Simulation summary

Q: What does HSE06 hybrid DFT give for Ta2Ti3Mn in R-3m?
A: The bulk modulus B is 171 GPa.

Q: What does SevenNet-l3i5 (machine-learned potential) give for Sc2O2Se in P-3m1?
A: The bulk modulus B is 106 GPa.

Task: estimate the PET-OMAD-S (machine-learned potential) result for Y3Ag2 in Cmmm.
Answer: bulk modulus B 59 GPa

Task: estimate the r2SCAN meta-GGA result for Sn2ZnN in C2/m.
Answer: bulk modulus B 71 GPa

Q: What does HSE06 hybrid DFT give for ordered Mg0.5Cd0.5Sc in P4/mmm?
A: The bulk modulus B is 61 GPa.

Task: estimate the SevenNet-0 (machine-learned potential) result for Tl2PbI2Cl2 in Cm.
Answer: bulk modulus B 7 GPa

Q: What does GGA-PBEsol give for EuScZn4 in Pmmm?
A: The bulk modulus B is 63 GPa.

Q: What does EAM (force field) give for TiTaWMo in Pm?
A: The bulk modulus B is 199 GPa.

Q: What does GGA-PBEsol give for AgCd2GaTe4 in Pmn21?
A: The bulk modulus B is 44 GPa.

Q: What does MACE-MPA-0 (machine-learned potential) give for VSnO4 in I41md?
A: The bulk modulus B is 215 GPa.

Q: What does SevenNet-l3i5 (machine-learned potential) give for NbZn2Al in P4/mmm?
A: The bulk modulus B is 127 GPa.

Task: estimate the SevenNet-l3i5 (machine-learned potential) result for BeZn4Se2Te3 in Cm.
Answer: bulk modulus B 48 GPa

Task: estimate the MACE-MPA-0 (machine-learned potential) result for SmIr2Sn2 in I4/mmm.
Answer: bulk modulus B 121 GPa

Q: What does GGA-PBEsol give for Sc3InGa2N6 in Pmmm?
A: The bulk modulus B is 204 GPa.

Q: What does GGA-PBEsol give for MgRhPdZn in F-43m?
A: The bulk modulus B is 149 GPa.

Q: What does BEEF-vdW give for TiPtS2Se2 in P-3m1 (remark: doubtful: it relaxed to a cell whose proportions differ from the given one's by over 8%)?
A: The bulk modulus B is 24 GPa.

Task: estimate the PET-OMAD-S (machine-learned potential) result for ordered Cd0.2Zn0.8S0.6Te0.4 in R3m.
Answer: bulk modulus B 59 GPa

Q: What does GGA-PBEsol give for SrCaPt2Cd in Imm2?
A: The bulk modulus B is 77 GPa.

Q: What does PET-OMat-S (machine-learned potential) give for La2AuCuGe2 in P-6m2?
A: The bulk modulus B is 75 GPa.

Q: What does PET-OMat-S+D3(BJ) (machine-learned potential) give for Sr2PtSe in R-3m?
A: The bulk modulus B is 45 GPa.

Q: What does r2SCAN meta-GGA give for Ba2MgCrO6 in Fm-3m?
A: The bulk modulus B is 137 GPa.

Q: What does GGA-PBEsol give for MgY3O in Pm-3m?
A: The bulk modulus B is 74 GPa.

Q: What does SevenNet-l3i5 (machine-learned potential) give for Fe4Ga3Ge in P4/mmm?
A: The bulk modulus B is 132 GPa.

Task: estimate the PET-OMat-S (machine-learned potential) result for Ti6GaSi in Pm-3.
Answer: bulk modulus B 115 GPa